formula & case & method & remark & result \\
\hline
formation of adsorbed 1,5-cyclooctadiene and O* from cyclo[CH(O)CH$_{2}$CH$_{2}$CHCHCH$_{2}$CH$_{2}$CH]* on Ir(100) & cod: 1,5-cyclooctadiene & harmonic transition-state theory on rev-vdW-DF2 & this method missed its lab check on barriers & log10(k$_{f}$/s⁻¹) at 200 °C 5.9; log10(k$_{f}$/s⁻¹) at 300 °C 7.2; log10(k$_{f}$/s⁻¹) at 400 °C 8.2; 300 °C reverse rate constant per site at unit coverages, log10(k/s⁻¹) 1.8 \\
reaction Rh(hfac)(CO)2* → Rh(CO)2* + hfac* on Rh(111) precovered with 5.7 NH per nm² & 1.57 nm² cell, hfac: hexafluoroacetylacetonate & harmonic transition-state theory on rev-vdW-DF2 & this method missed its lab check on clean surfaces' barriers; the barrier may be too high, as the path starts above the reactants' lowest state; may be too fast, as any rise to the separated fragments isn't counted & log10(k$_{f}$/s⁻¹) at 200 °C -12.4; log10(k$_{f}$/s⁻¹) at 300 °C -7.9; log10(k$_{f}$/s⁻¹) at 400 °C -4.7; decadic logarithm of the reactive sticking coefficient at 300 °C in the absence of blocking by the layer -2.9 \\
the reaction Ru(CH3)Cp(CO)2* + O* → Ru(cyclo[CCHCHCHCH])(CH3)(CO)2* + OH* on Ru(0001) precovered with 10.1 O per nm² & 1.59 nm² cell & harmonic transition-state theory on optB88-vdW//rev-vdW-DF2 & the same calculation in rev-vdW-DF2 missed its lab check on clean surfaces' barriers; may be too fast, as any rise to the separated fragments isn't counted & log10 of the forward reaction rate per site in s⁻¹ at unit coverages and 200 °C 3.8; log10 of the forward reaction rate per site in s⁻¹ at unit coverages and 300 °C 5.8; log10 of the forward reaction rate per site in s⁻¹ at unit coverages and 400 °C 7.2 \\
reaction Mo(CH2CHCH2)Cp(CO)2* + O* → Mo(CH2CHCH2)Cp(CO)* + CO2* on Mo(110) precovered with 4.6 O per nm² & 1.75 nm² cell & harmonic transition-state theory on RPBE//rev-vdW-DF2 & the barrier may be too high, as the path starts above the reactants' lowest state; may be too fast, as any rise to the separated fragments isn't counted & log10 of the forward reaction rate per site in s⁻¹ at unit coverages and 200 °C -14.7; log10 of the forward reaction rate per site in s⁻¹ at unit coverages and 300 °C -9.8; log10 of the forward reaction rate per site in s⁻¹ at unit coverages and 400 °C -6.4 \\